Simulation summary

orthorhombic Al₁₆HRu₈ (Pmm2) (treated as non-magnetic) was studied in r2SCAN, where its computed E_g equals 0.00 eV.